Relaxed structures from a DFT study of Co substituting for Al at the coincidence interface of NiAl(110) with O-terminated α-quartz SiO2(0001)

They can include metastable forms and reference structures, such as a clean host or a free molecule. Learned potentials proposed many of the starting structures, and made any amorphous part.

A periodic cell (Al91CoNi92O96Si40, net moment 2.3 μB), relaxed in r2SCAN with the first 54 atoms held:
320
Lattice="8.5906 0 0 0 20.2483 0 -0.2055 -1.1179 22.9978" pbc="T T T"
Al 0.323 1.729 0.011
Al 5.979 9.548 0.025
Al 0.394 13.598 -0.001
Ni 4.376 11.595 0.145
Ni 4.623 15.631 0.084
Ni 7.573 15.771 0.084
Al 6.074 5.73 0.183
Ni 1.766 19.882 0.2
Ni 4.412 19.917 0.238
Ni 7.407 20.069 0.189
Ni 7.306 3.6 0.286
Ni 2.131 4.267 0.263
Ni 1.568 7.398 0.301
Ni 7.726 11.599 0.334
Ni 4.506 3.777 0.377
Ni 7.671 7.635 0.387
Ni 3.167 9.546 0.438
Ni 1.755 11.624 0.533
O 2.204 10.683 20.132
Si 1.721 12.199 20.113
Si 6.151 -0.818 20.418
Si 1.805 7.101 20.401
Si 5.924 9.851 20.381
Si 6.051 14.707 20.443
Si 1.688 17.089 20.406
Si 5.831 4.633 20.533
Si 1.35 2.234 20.606
O 5.475 0.411 21.19
O 1.165 8.38 21.202
O 6.087 8.532 21.294
O 2.344 15.921 21.348
O 1.01 3.581 21.419
O 5.422 11.062 21.354
O 6.557 13.489 21.383
O 5.229 15.69 21.448
O 6.41 18.176 21.432
O 2.326 6.003 21.451
Al 2.36 9.73 21.535
O 0.728 17.831 21.503
O 6.87 3.853 21.569
O 1.46 12.817 21.64
O 1.416 0.973 21.668
O 4.889 5.296 21.715
Al -0.101 4.444 22.546
Al 3.287 5 22.596
Al 5.874 12.322 22.563
Al 5.809 16.915 22.613
Al 5.644 0.659 22.918
Al 0.334 8.46 22.94
Al 3.006 16.685 22.894
Al 0.069 16.781 22.876
Al 2.833 0.674 22.972
Al 2.891 12.56 22.989
Ni 1.487 14.754 22.977
Ni 4.701 13.733 1.816
Ni 4.661 17.791 1.837
Ni 7.374 17.813 1.769
Ni 7.428 13.737 1.924
Al 3.174 15.746 1.94
Ni 1.737 17.771 1.903
Ni 7.423 1.65 2.009
Al 0.363 3.655 2.036
Al 0.328 15.737 1.967
Al 6.059 15.76 1.975
Al 0.268 19.822 2.047
Ni 1.721 1.559 2.067
Ni 4.567 1.609 2.077
Ni 4.497 5.673 2.066
Ni 7.557 5.652 2.066
Al 6.009 7.649 2.085
Al 3.2 7.736 2.056
Ni 7.481 9.663 2.06
Al 6.047 11.71 2.068
Ni 1.754 13.708 2.095
Al 3.125 19.815 2.125
Al 6.003 19.864 2.063
Al 6.001 3.66 2.204
Ni 1.768 5.702 2.183
Ni 4.722 9.709 2.192
Al 3.269 11.688 2.249
Al 3.116 3.593 2.253
Al 0.372 7.7 2.267
Ni 1.692 9.722 2.315
Al 0.286 11.718 2.321
Al 0.268 17.77 3.918
Al 3.185 17.77 3.942
Al 6.033 13.748 4.044
Ni 1.748 15.75 3.952
Ni 4.622 15.772 3.978
Ni 7.459 15.751 3.995
Al 6.04 17.789 3.962
Al 0.281 1.593 4.097
Al 3.141 1.581 4.141
Al 6.035 1.594 4.114
Ni 7.494 3.62 4.114
Al 0.318 5.645 4.144
Al 6.034 5.636 4.109
Ni 7.442 7.648 4.108
Ni 4.609 7.652 4.081
Al 0.301 13.747 4.12
Al 3.221 13.749 4.064
Ni 1.686 19.808 4.078
Ni 4.6 19.803 4.069
Ni 7.458 19.813 4.069
Ni 1.682 3.612 4.182
Ni 4.593 3.611 4.173
Al 3.165 5.643 4.168
Ni 1.801 7.684 4.169
Al 0.289 9.702 4.22
Al 3.216 9.697 4.203
Al 6.067 9.688 4.164
Ni 1.785 11.721 4.248
Ni 4.66 11.713 4.218
Ni 7.421 11.743 4.217
Ni 1.719 17.793 5.885
Al 0.351 15.744 6.039
Al 3.135 15.751 6.027
Al 6.037 15.76 6.042
Ni 4.572 17.796 5.999
Ni 7.489 17.759 5.982
Ni 4.609 1.61 6.148
Ni 7.49 5.651 6.14
Al 6.031 7.65 6.133
Ni 1.778 13.717 6.138
Ni 4.62 13.757 6.114
Al 0.292 19.807 6.116
Al 3.136 19.825 6.082
Al 6.033 19.808 6.085
Ni 1.678 1.585 6.189
Ni 7.48 1.579 6.185
Al 0.299 3.625 6.218
Al 3.123 3.611 6.172
Al 6.071 3.602 6.182
Ni 4.614 5.603 6.156
Ni 1.713 5.664 6.182
Al 0.313 7.681 6.159
Al 3.2 7.662 6.156
Ni 1.755 9.716 6.222
Ni 4.633 9.685 6.222
Ni 7.462 9.693 6.182
Al 0.298 11.721 6.239
Al 3.215 11.733 6.239
Al 6.049 11.74 6.241
Ni 7.458 13.744 6.181
Ni 7.576 15.749 8.024
Ni 4.477 15.801 8
Al 0.354 17.76 7.955
Al 3.08 17.804 7.951
Al 6.026 17.754 7.969
Al 3.15 1.577 8.112
Ni 4.543 3.596 8.146
Al 3.159 5.636 8.146
Al 6.088 5.622 8.111
Ni 1.789 7.683 8.13
Ni 7.443 7.68 8.127
Al 0.385 13.732 8.128
Ni 4.549 19.784 8.061
Ni 7.468 19.78 8.139
Al 6.043 1.523 8.166
Al 0.28 1.575 8.249
Al 0.282 5.686 8.23
Ni 4.609 7.649 8.156
Al 0.295 9.7 8.203
Al 3.193 9.673 8.199
Al 6.07 9.7 8.175
Co 3.246 13.72 8.19
Ni 1.718 19.835 8.222
Ni 1.722 3.623 8.307
Ni 7.548 3.604 8.277
Ni 1.799 11.719 8.261
Ni 4.634 11.683 8.265
Ni 7.401 11.775 8.335
Al 5.895 13.819 8.258
Ni 1.8 15.711 8.266
Ni 6.06 15.826 9.839
Ni 4.535 17.736 9.765
Ni 7.475 17.803 9.794
Ni 7.503 13.806 9.908
Ni 1.682 17.796 9.948
Ni 4.56 1.573 10.005
Ni 1.774 5.65 10.03
Ni 4.668 5.695 9.965
Ni 4.68 9.645 10.031
Ni 1.79 13.643 10.045
Ni 1.835 1.577 10.062
Al 5.969 3.598 10.078
Ni 7.396 5.597 10.147
Ni 0.327 7.635 10.058
Ni 7.451 9.604 10.096
Ni 1.722 9.717 10.059
Ni 7.376 1.635 10.162
Al 6.086 7.663 10.223
Ni 5.918 19.708 10.173
Al 0.13 -0.406 10.336
Al 3.272 11.648 10.322
Al 0.302 11.761 10.324
Al 3.328 15.734 10.315
Al 0.259 15.833 10.316
Al 3.139 7.676 10.416
Al 3.298 19.733 10.439
Al 3.247 3.663 10.495
Al 0.393 3.583 10.608
Al 6.051 11.741 10.569
O 4.578 12.346 11.625
O 7.635 11.306 11.698
O 3.175 14.543 11.676
Al 5.999 17.491 11.659
O 0.207 15.34 12.028
Al 5.533 0.868 12.098
Al 0.942 8.035 12.205
Al 1.369 18.354 12.173
O 0.325 -0.434 12.307
O 3.634 4.139 12.265
O 0.646 4.184 12.31
Al 5.269 5.393 12.285
O 7.077 5.596 12.301
O 2.769 7.957 12.291
O 2.92 19.2 12.53
O 7.12 1.433 12.616
Si 3.962 13.509 12.659
O 4.622 17.165 12.708
O 7.241 17.377 12.88
O 0.471 9.432 13.093
O 4.467 1.725 13.168
Si 8.355 5.189 13.18
O 4.988 6.846 13.161
Si 8.157 10.736 13.178
Si 8.217 16.183 13.237
Si 8.286 0.651 13.371
Si 4.029 18.432 13.438
Si 4.015 3.181 13.523
Si 3.83 7.835 13.541
O 5.154 14.266 13.48
O 0.633 6.608 13.691
O 2.977 12.711 13.71
O 0.996 17.241 13.681
O 5.242 19.524 13.723
O 0.417 11.967 13.816
O 0.798 1.69 13.925
O 5.297 4.191 13.948
O 4.428 9.275 13.984
O 6.819 10.409 14
O 7.573 15.193 14.355
O 7.655 -0.161 14.645
O 7.8 4.594 14.601
O 2.927 3.092 14.708
Si 1.772 12.184 14.686
O 2.989 7.197 14.769
Si 6.1 14.596 14.769
O 3.296 17.952 14.806
Si 5.714 9.663 14.888
Si 6.162 -0.582 15.091
Si 1.822 17.393 15.136
Si 1.729 2.099 15.176
Si 6.323 4.407 15.228
Si 1.459 6.945 15.159
O 2.037 10.774 15.464
O 6.295 8.32 15.594
O 6.261 13.199 15.558
O 1.735 15.918 15.694
O 2.219 0.7 15.817
O 0.941 8.315 15.844
O 1.52 13.306 15.822
O 5.446 15.694 15.771
O 6.135 18.261 15.846
O 5.471 0.564 15.982
O 5.85 5.712 16.031
O 5.285 10.728 16.012
O 6.226 3.091 16.125
O 1.407 5.656 16.111
O 1.147 18.487 16.093
O 0.973 2.98 16.308
Si 1.545 9.67 16.557
Si 6.061 7.174 16.705
Si 5.73 12.136 16.656
Si 1.576 14.655 16.688
Si 5.756 16.962 16.734
Si 1.708 -0.429 16.855
Si 5.676 1.822 16.962
Si 1.237 4.37 17.09
O 2.83 9.264 17.441
O 4.395 12.658 17.387
O 0.361 10.261 17.489
O 0.202 14.785 17.53
O 4.254 2.204 17.63
O 7.391 7.073 17.629
O 4.762 7.5 17.596
O 2.877 14.739 17.636
O 4.407 17.221 17.599
O 0.463 0.13 17.691
O 6.923 11.935 17.705
O 7.055 16.73 17.671
O 2.982 -0.806 17.754
O -0.117 4.642 17.943
O 2.576 4.221 18.021
O 6.755 1.436 18.075
Si 3.864 8.546 18.445
Si 3.843 13.735 18.445
Si 8.053 11.136 18.518
Si 8.143 15.895 18.521
Si 3.872 18.392 18.594
Si 3.601 3.173 18.744
Si 7.952 5.989 18.685
Si 8.04 0.763 18.763
O 0.805 16.75 19.088
O 4.818 9.604 19.199
O 0.372 12.282 19.234
O 5.108 14.418 19.16
O 5.21 19.067 19.155
O 0.652 6.564 19.432
O 0.181 1.962 19.546
O 4.846 3.885 19.506
O 3.05 7.689 19.557
O 7.334 10.209 19.632
O 2.93 13.097 19.587
O 6.742 5.649 19.695
O 7.591 -0.398 19.782
O 2.767 2.322 19.832
O 7.417 15.313 19.828
O 2.962 17.905 19.831

A periodic cell (Al91CoNi92O96Si40, net moment 2.6 μB), relaxed in r2SCAN with the first 54 atoms held:
320
Lattice="8.5906 0 0 0 20.2483 0 -0.2055 -1.1179 22.9978" pbc="T T T"
Al 0.323 1.729 0.011
Al 5.979 9.548 0.025
Al 0.394 13.598 -0.001
Ni 4.376 11.595 0.145
Ni 4.623 15.631 0.084
Ni 7.573 15.771 0.084
Al 6.074 5.73 0.183
Ni 1.766 19.882 0.2
Ni 4.412 19.917 0.238
Ni 7.407 20.069 0.189
Ni 7.306 3.6 0.286
Ni 2.131 4.267 0.263
Ni 1.568 7.398 0.301
Ni 7.726 11.599 0.334
Ni 4.506 3.777 0.377
Ni 7.671 7.635 0.387
Ni 3.167 9.546 0.438
Ni 1.755 11.624 0.533
O 2.204 10.683 20.132
Si 1.721 12.199 20.113
Si 6.151 -0.818 20.418
Si 1.805 7.101 20.401
Si 5.924 9.851 20.381
Si 6.051 14.707 20.443
Si 1.688 17.089 20.406
Si 5.831 4.633 20.533
Si 1.35 2.234 20.606
O 5.475 0.411 21.19
O 1.165 8.38 21.202
O 6.087 8.532 21.294
O 2.344 15.921 21.348
O 1.01 3.581 21.419
O 5.422 11.062 21.354
O 6.557 13.489 21.383
O 5.229 15.69 21.448
O 6.41 18.176 21.432
O 2.326 6.003 21.451
Al 2.36 9.73 21.535
O 0.728 17.831 21.503
O 6.87 3.853 21.569
O 1.46 12.817 21.64
O 1.416 0.973 21.668
O 4.889 5.296 21.715
Al -0.101 4.444 22.546
Al 3.287 5 22.596
Al 5.874 12.322 22.563
Al 5.809 16.915 22.613
Al 5.644 0.659 22.918
Al 0.334 8.46 22.94
Al 3.006 16.685 22.894
Al 0.069 16.781 22.876
Al 2.833 0.674 22.972
Al 2.891 12.56 22.989
Ni 1.487 14.754 22.977
Ni 4.695 13.732 1.831
Ni 4.662 17.791 1.836
Ni 7.374 17.814 1.771
Ni 7.423 13.739 1.917
Al 3.174 15.746 1.94
Ni 1.738 17.771 1.903
Ni 7.423 1.65 2.009
Al 0.363 3.655 2.035
Al 0.328 15.736 1.966
Al 6.059 15.761 1.975
Al 0.27 19.822 2.047
Ni 1.721 1.56 2.065
Ni 4.568 1.609 2.078
Ni 4.497 5.674 2.067
Ni 7.556 5.653 2.067
Al 3.199 7.737 2.057
Al 6.008 7.65 2.085
Ni 7.48 9.663 2.058
Al 6.048 11.711 2.07
Ni 1.759 13.707 2.097
Al 3.125 19.815 2.124
Al 6.002 19.864 2.062
Al 6.002 3.661 2.204
Ni 1.768 5.703 2.183
Ni 4.723 9.71 2.192
Al 3.117 3.594 2.252
Al 0.373 7.7 2.267
Ni 1.692 9.723 2.315
Al 0.284 11.719 2.318
Al 3.267 11.688 2.253
Al 0.271 17.768 3.917
Al 3.187 17.773 3.942
Ni 1.751 15.75 3.952
Ni 4.622 15.771 3.973
Ni 7.459 15.753 3.998
Al 6.038 17.789 3.962
Al 0.281 1.594 4.095
Al 3.14 1.581 4.14
Al 6.037 1.595 4.113
Ni 7.494 3.62 4.114
Al 0.319 5.645 4.145
Al 6.034 5.637 4.109
Ni 7.444 7.649 4.107
Ni 4.61 7.655 4.085
Al 3.216 13.745 4.084
Al 6.039 13.748 4.056
Al 0.297 13.752 4.109
Ni 1.687 19.809 4.078
Ni 4.601 19.807 4.068
Ni 7.459 19.811 4.066
Ni 1.684 3.613 4.18
Ni 4.592 3.612 4.171
Al 3.165 5.645 4.167
Ni 1.798 7.685 4.17
Al 0.288 9.703 4.222
Al 3.214 9.699 4.203
Al 6.07 9.69 4.165
Ni 1.764 11.719 4.247
Ni 4.669 11.714 4.213
Ni 7.432 11.743 4.226
Ni 1.719 17.791 5.887
Al 0.362 15.736 6.047
Al 3.144 15.76 6.025
Al 6.033 15.76 6.043
Ni 4.573 17.801 6
Ni 7.496 17.756 5.974
Ni 4.608 1.609 6.145
Ni 7.489 5.649 6.14
Al 6.036 7.653 6.134
Ni 1.773 13.718 6.14
Al 0.293 19.811 6.115
Al 3.135 19.824 6.084
Al 6.037 19.808 6.082
Ni 1.681 1.586 6.186
Ni 7.48 1.583 6.181
Al 0.302 3.627 6.215
Al 3.124 3.613 6.171
Al 6.069 3.605 6.18
Ni 4.612 5.609 6.155
Ni 1.716 5.669 6.182
Al 0.311 7.682 6.161
Al 3.199 7.668 6.157
Ni 1.741 9.719 6.222
Ni 4.64 9.683 6.22
Ni 7.47 9.702 6.186
Al 3.211 11.714 6.217
Al 6.052 11.744 6.242
Ni 4.613 13.747 6.152
Ni 7.473 13.758 6.181
Al 0.299 11.749 6.274
Ni 4.48 15.79 8.025
Ni 7.601 15.755 8.014
Al 6.044 17.747 7.957
Al 0.352 17.778 7.956
Al 3.08 17.79 7.959
Al 3.152 1.579 8.109
Ni 4.544 3.602 8.143
Al 3.161 5.64 8.147
Al 6.086 5.626 8.11
Ni 1.793 7.687 8.135
Ni 7.44 7.682 8.13
Ni 4.554 19.779 8.056
Ni 7.466 19.793 8.136
Al 6.04 1.53 8.159
Al 0.285 1.579 8.243
Al 0.283 5.691 8.228
Ni 4.609 7.662 8.157
Al 0.291 9.695 8.21
Al 3.19 9.689 8.195
Al 6.075 9.71 8.176
Co 0.38 13.728 8.189
Al 3.202 13.729 8.183
Al 5.962 13.833 8.228
Ni 1.723 19.835 8.228
Ni 1.723 3.627 8.304
Ni 7.549 3.61 8.272
Ni 1.806 11.73 8.273
Ni 4.628 11.707 8.264
Ni 7.399 11.775 8.346
Ni 1.768 15.711 8.265
Ni 6.083 15.825 9.837
Ni 4.565 17.75 9.757
Ni 7.471 17.828 9.795
Ni 7.493 13.799 9.93
Ni 4.56 1.583 10.001
Ni 1.771 5.654 10.029
Ni 4.67 5.7 9.965
Ni 4.681 9.647 10.028
Ni 1.683 17.804 9.952
Ni 1.837 1.583 10.06
Ni 7.377 1.644 10.149
Al 5.969 3.603 10.075
Ni 7.398 5.598 10.146
Ni 0.323 7.638 10.059
Ni 7.446 9.612 10.105
Ni 1.726 9.704 10.06
Ni 1.825 13.662 10.117
Al 6.088 7.666 10.226
Ni 5.922 19.728 10.173
Al 0.13 -0.392 10.339
Al 0.317 11.752 10.31
Al 3.295 15.818 10.342
Al 0.242 15.851 10.303
Al 3.146 7.672 10.417
Al 3.26 11.614 10.351
Al 3.303 19.739 10.43
Al 3.248 3.671 10.493
Al 0.394 3.585 10.608
Al 6.044 11.759 10.56
O 4.567 12.341 11.63
O 3.149 14.527 11.631
O 7.645 11.297 11.685
Al 6.006 17.494 11.658
O 0.194 15.339 12.012
Al 5.539 0.886 12.09
Al 0.943 8.031 12.207
Al 1.365 18.359 12.174
O 0.321 -0.431 12.31
O 3.636 4.141 12.265
O 0.648 4.183 12.311
Al 5.269 5.391 12.285
O 7.077 5.592 12.299
O 2.77 7.95 12.292
O 2.915 19.201 12.534
O 7.117 1.442 12.633
Si 3.942 13.511 12.645
O 4.611 17.164 12.687
O 7.232 17.375 12.893
O 0.475 9.43 13.096
O 4.46 1.722 13.164
Si 8.355 5.186 13.18
O 4.99 6.843 13.164
Si 8.155 10.73 13.171
Si 8.209 16.177 13.231
Si 8.283 0.652 13.378
Si 4.026 18.427 13.433
Si 4.014 3.179 13.523
Si 3.829 7.829 13.542
O 5.122 14.284 13.467
O 0.632 6.606 13.692
O 2.955 12.722 13.698
O 0.993 17.23 13.675
O 5.24 19.513 13.726
O 0.403 11.965 13.818
O 0.799 1.688 13.93
O 5.298 4.186 13.949
O 4.423 9.27 13.987
O 6.812 10.402 13.985
O 7.561 15.178 14.338
O 7.654 -0.166 14.648
O 7.8 4.593 14.601
O 2.927 3.092 14.71
Si 1.76 12.183 14.683
O 2.989 7.189 14.77
Si 6.082 14.596 14.754
O 3.297 17.933 14.799
Si 5.713 9.658 14.883
Si 6.159 -0.585 15.092
Si 1.819 17.386 15.13
Si 1.73 2.099 15.179
Si 6.323 4.405 15.228
Si 1.458 6.942 15.16
O 2.035 10.774 15.458
O 6.236 13.196 15.538
O 6.298 8.317 15.59
O 1.725 15.913 15.694
O 2.222 0.7 15.82
O 0.943 8.314 15.842
O 1.514 13.302 15.823
O 5.442 15.697 15.764
O 6.133 18.263 15.855
O 5.468 0.566 15.977
O 5.849 5.711 16.031
O 5.289 10.723 16.01
O 6.228 3.091 16.129
O 1.404 5.655 16.113
O 1.149 18.487 16.083
O 0.974 2.978 16.311
Si 1.546 9.671 16.554
Si 5.728 12.134 16.649
Si 6.061 7.173 16.703
Si 1.575 14.651 16.69
Si 5.755 16.959 16.735
Si 1.71 -0.433 16.852
Si 5.677 1.82 16.962
Si 1.237 4.368 17.093
O 2.831 9.266 17.439
O 4.397 12.651 17.39
O 0.362 10.263 17.486
O 0.204 14.778 17.537
O 4.256 2.202 17.633
O 7.391 7.071 17.627
O 4.763 7.502 17.593
O 2.881 14.734 17.63
O 4.409 17.212 17.604
O 2.985 -0.814 17.748
O 0.466 0.122 17.693
O 6.931 11.943 17.689
O 7.057 16.721 17.666
O -0.116 4.64 17.947
O 2.577 4.221 18.022
O 6.758 1.43 18.071
Si 3.863 8.547 18.443
Si 3.844 13.731 18.444
Si 8.053 11.14 18.512
Si 8.145 15.892 18.522
Si 3.874 18.387 18.595
Si 3.602 3.172 18.745
Si 7.952 5.988 18.686
Si 8.042 0.759 18.762
O 0.805 16.75 19.088
O 4.816 9.604 19.201
O 0.372 12.282 19.233
O 5.109 14.416 19.159
O 5.21 19.065 19.155
O 0.651 6.565 19.433
O 0.183 1.959 19.544
O 4.847 3.884 19.507
O 3.048 7.688 19.553
O 7.329 10.214 19.625
O 2.929 13.098 19.586
O 6.741 5.65 19.695
O 7.592 -0.4 19.783
O 2.768 2.322 19.833
O 7.417 15.315 19.831
O 2.962 17.905 19.831

A periodic cell (Al91CoNi92O96Si40, net moment 2.4 μB), relaxed in r2SCAN with the first 54 atoms held:
320
Lattice="8.5906 0 0 0 20.2483 0 -0.2055 -1.1179 22.9978" pbc="T T T"
Al 0.323 1.729 0.011
Al 5.979 9.548 0.025
Al 0.394 13.598 -0.001
Ni 4.376 11.595 0.145
Ni 4.623 15.631 0.084
Ni 7.573 15.771 0.084
Al 6.074 5.73 0.183
Ni 1.766 19.882 0.2
Ni 4.412 19.917 0.238
Ni 7.407 20.069 0.189
Ni 7.306 3.6 0.286
Ni 2.131 4.267 0.263
Ni 1.568 7.398 0.301
Ni 7.726 11.599 0.334
Ni 4.506 3.777 0.377
Ni 7.671 7.635 0.387
Ni 3.167 9.546 0.438
Ni 1.755 11.624 0.533
O 2.204 10.683 20.132
Si 1.721 12.199 20.113
Si 6.151 -0.818 20.418
Si 1.805 7.101 20.401
Si 5.924 9.851 20.381
Si 6.051 14.707 20.443
Si 1.688 17.089 20.406
Si 5.831 4.633 20.533
Si 1.35 2.234 20.606
O 5.475 0.411 21.19
O 1.165 8.38 21.202
O 6.087 8.532 21.294
O 2.344 15.921 21.348
O 1.01 3.581 21.419
O 5.422 11.062 21.354
O 6.557 13.489 21.383
O 5.229 15.69 21.448
O 6.41 18.176 21.432
O 2.326 6.003 21.451
Al 2.36 9.73 21.535
O 0.728 17.831 21.503
O 6.87 3.853 21.569
O 1.46 12.817 21.64
O 1.416 0.973 21.668
O 4.889 5.296 21.715
Al -0.101 4.444 22.546
Al 3.287 5 22.596
Al 5.874 12.322 22.563
Al 5.809 16.915 22.613
Al 5.644 0.659 22.918
Al 0.334 8.46 22.94
Al 3.006 16.685 22.894
Al 0.069 16.781 22.876
Al 2.833 0.674 22.972
Al 2.891 12.56 22.989
Ni 1.487 14.754 22.977
Ni 4.699 13.738 1.825
Ni 4.661 17.794 1.835
Ni 7.374 17.817 1.771
Ni 7.426 13.742 1.923
Al 3.175 15.75 1.946
Ni 1.737 17.771 1.903
Ni 7.422 1.657 2.001
Al 0.365 3.664 2.028
Al 0.327 15.741 1.972
Al 6.057 15.765 1.982
Al 0.271 19.825 2.037
Ni 1.721 1.565 2.051
Ni 4.566 1.615 2.061
Ni 4.497 5.68 2.068
Ni 7.555 5.66 2.069
Al 3.198 7.743 2.058
Al 6.009 7.657 2.086
Ni 7.481 9.67 2.057
Al 6.047 11.717 2.07
Ni 1.757 13.713 2.1
Al 3.123 19.818 2.115
Al 6 19.868 2.053
Al 3.117 3.603 2.246
Al 6 3.672 2.2
Ni 1.767 5.709 2.183
Ni 4.721 9.717 2.19
Al 0.372 7.71 2.267
Ni 1.693 9.732 2.314
Al 0.283 11.728 2.32
Al 3.269 11.7 2.253
Al 0.271 17.782 3.92
Al 3.181 17.786 3.941
Ni 1.751 15.762 3.963
Ni 4.619 15.791 3.99
Ni 7.456 15.767 4.01
Al 6.039 17.802 3.961
Ni 4.595 19.819 4.048
Ni 7.459 19.826 4.038
Al 0.285 1.61 4.073
Al 3.143 1.597 4.112
Al 6.029 1.613 4.092
Ni 7.497 3.635 4.099
Al 0.32 5.66 4.145
Al 6.034 5.651 4.11
Ni 4.608 7.665 4.085
Ni 7.443 7.661 4.111
Al 0.296 13.766 4.118
Al 3.22 13.762 4.086
Al 6.03 13.766 4.054
Ni 1.688 19.824 4.06
Ni 1.691 3.629 4.173
Ni 4.583 3.629 4.165
Al 3.164 5.66 4.166
Ni 1.8 7.698 4.169
Al 0.287 9.717 4.218
Al 3.215 9.713 4.203
Al 6.067 9.703 4.162
Ni 1.773 11.732 4.242
Ni 4.666 11.729 4.22
Ni 7.422 11.763 4.222
Ni 1.72 17.826 5.896
Al 3.139 15.785 6.045
Ni 4.565 17.828 5.992
Ni 7.496 17.779 5.986
Al 6.047 19.832 6.042
Ni 1.684 1.609 6.134
Ni 4.609 1.634 6.107
Ni 7.478 1.618 6.132
Ni 7.494 5.673 6.144
Al 6.03 7.676 6.133
Al 0.36 15.776 6.056
Al 6.027 15.789 6.057
Al 0.282 19.834 6.08
Al 3.133 19.864 6.062
Al 3.122 3.621 6.178
Al 6.066 3.641 6.158
Al 0.308 3.657 6.194
Ni 4.599 5.634 6.156
Ni 1.725 5.692 6.183
Al 0.314 7.705 6.161
Al 3.198 7.696 6.159
Ni 1.743 9.744 6.222
Ni 4.638 9.715 6.224
Ni 7.463 9.717 6.18
Al 3.207 11.746 6.223
Al 0.295 11.755 6.249
Al 6.053 11.77 6.25
Ni 1.768 13.744 6.154
Ni 4.614 13.776 6.167
Ni 7.462 13.783 6.186
Ni 7.589 15.811 8.037
Al 0.355 17.828 7.977
Al 3.082 17.844 7.955
Al 6.021 17.81 7.952
Ni 4.575 19.838 7.986
Co 3.146 1.617 8.071
Al 6.035 1.58 8.093
Ni 4.544 3.646 8.133
Al 6.082 5.659 8.104
Ni 1.786 7.725 8.135
Ni 7.443 7.711 8.128
Ni 4.478 15.833 8.052
Ni 7.468 19.844 8.106
Ni 1.702 -0.365 8.156
Al 0.288 1.626 8.167
Ni 7.544 3.657 8.227
Al 0.292 5.712 8.223
Al 3.155 5.68 8.156
Ni 4.61 7.692 8.159
Al 0.286 9.734 8.207
Al 3.191 9.717 8.196
Al 6.073 9.738 8.177
Al 0.366 13.777 8.172
Al 3.214 13.765 8.211
Ni 1.735 3.657 8.3
Ni 4.631 11.742 8.273
Ni 1.795 11.766 8.271
Al 5.966 13.875 8.26
Ni 1.788 15.757 8.317
Ni 7.398 11.823 8.361
Ni 4.554 17.814 9.76
Ni 7.43 17.898 9.794
Ni 4.581 1.673 9.921
Ni 6.068 15.892 9.852
Ni 1.781 1.648 9.983
Ni 1.754 5.695 10.037
Ni 4.677 5.745 9.964
Ni 4.674 9.68 10.028
Ni 7.499 13.86 9.974
Ni 1.7 17.892 9.981
Al 3.28 -0.393 10.146
Ni 5.913 -0.447 10.135
Ni 7.386 1.688 10.059
Al 5.986 3.653 10.054
Ni 7.409 5.636 10.142
Ni 0.316 7.672 10.058
Ni 7.444 9.648 10.102
Ni 1.722 9.739 10.057
Ni 1.801 13.694 10.129
Al 6.091 7.701 10.229
Al 0.306 11.789 10.332
Al 0.235 15.96 10.29
Al 0.12 -0.333 10.358
Al 3.14 7.705 10.42
Al 3.249 11.649 10.352
Al 3.289 15.889 10.407
Al 3.245 3.726 10.464
Al 0.389 3.608 10.62
Al 6.035 11.78 10.566
O 4.554 12.38 11.627
O 7.628 11.302 11.693
O 3.127 14.568 11.66
Al 5.978 17.623 11.688
Al 5.557 1.014 11.987
O 0.103 15.344 11.954
O 3.635 4.137 12.247
Al 0.933 8.015 12.213
Al 1.354 18.413 12.235
O 0.232 -0.421 12.294
O 0.643 4.186 12.324
Al 5.258 5.383 12.287
O 7.066 5.586 12.302
O 2.76 7.954 12.295
O 4.493 17.217 12.55
O 7.077 1.486 12.708
Si 3.919 13.534 12.657
O 7.147 17.337 12.941
O 2.732 19.183 12.955
O 4.42 1.697 13.105
O 0.458 9.42 13.087
Si 8.34 5.182 13.19
O 4.974 6.829 13.169
Si 8.141 10.721 13.174
Si 8.165 16.154 13.221
Si 8.234 0.648 13.406
Si 3.998 3.156 13.499
Si 3.818 7.822 13.546
O 5.094 14.3 13.483
Si 3.949 18.337 13.547
O 0.619 6.604 13.697
O 2.935 12.727 13.699
O 0.946 17.159 13.671
O 0.394 11.951 13.82
O 5.19 19.368 13.838
O 5.289 4.156 13.938
O 0.78 1.651 13.958
O 4.417 9.26 13.989
O 6.801 10.392 13.991
O 7.556 15.112 14.311
O 7.782 4.592 14.608
O 7.621 -0.202 14.66
O 2.915 3.08 14.687
Si 1.751 12.165 14.685
O 2.976 7.185 14.773
Si 6.077 14.572 14.762
Si 5.708 9.638 14.889
O 3.354 17.587 14.875
Si 6.137 -0.63 15.138
Si 1.788 17.303 15.128
Si 1.728 2.084 15.181
Si 6.303 4.386 15.225
Si 1.447 6.934 15.167
O 2.037 10.749 15.444
O 6.21 13.159 15.527
O 6.295 8.29 15.58
O 0.932 8.305 15.85
O 1.496 13.258 15.845
O 5.477 15.678 15.784
O 1.522 15.882 15.768
O 2.255 0.721 15.857
O 5.45 0.557 15.981
O 5.818 5.692 16.025
O 5.287 10.688 16.029
O 6.165 18.264 15.983
O 1.183 18.512 15.989
O 6.218 3.08 16.134
O 1.396 5.647 16.119
O 0.97 2.975 16.306
Si 1.547 9.659 16.553
Si 6.054 7.15 16.698
Si 5.724 12.107 16.655
Si 1.54 14.596 16.729
Si 1.738 -0.457 16.829
Si 5.782 16.919 16.782
Si 5.684 1.801 16.966
Si 1.239 4.356 17.096
O 2.834 9.255 17.436
O 4.399 12.618 17.411
O 0.371 10.259 17.489
O 7.39 7.043 17.612
O 4.767 7.495 17.599
O 2.9 14.715 17.59
O 0.503 0.066 17.711
O 4.274 2.18 17.66
O 6.938 11.931 17.684
O 0.217 14.655 17.655
O 7.102 16.646 17.672
O 4.453 17.135 17.688
O 3.015 19.36 17.7
O 6.794 1.405 18.046
O 2.586 4.206 18.015
O -0.106 4.624 17.964
Si 3.866 8.542 18.445
Si 3.85 13.725 18.438
Si 8.055 11.13 18.514
Si 8.17 15.839 18.558
Si 3.889 18.354 18.603
Si 3.609 3.164 18.75
Si 7.956 5.979 18.686
Si 8.068 0.732 18.753
O 0.829 16.723 19.084
O 4.814 9.603 19.203
O 0.364 12.268 19.249
O 5.12 14.407 19.154
O 5.209 19.07 19.158
O 0.651 6.571 19.429
O 0.2 1.944 19.531
O 4.85 3.889 19.506
O 3.051 7.687 19.557
O 7.329 10.203 19.622
O 2.916 13.113 19.579
O 6.746 5.651 19.702
O 7.596 -0.404 19.79
O 2.776 2.327 19.849
O 2.959 17.921 19.847
O 7.427 15.331 19.884
